| Formula | Symmetry | System | Method | Calculated gap between the highest occupied and lowest unoccupied levels [eV] |
|---|---|---|---|---|
| tetragonal Ag2 Cd1 Ge1 S4 | I$\bar{4}$2m | $\mathrm{Zn_{Ag}}$ defect, substituted fraction x = 1/8 | DFT (LDA) | 0.000 |